First-principles data

Co7Zr [Fm-3m], on the lattice of ZrIr7 by DFT-PBEsol → total magnetic moment per atom 1.28 Bohr magnetons per atom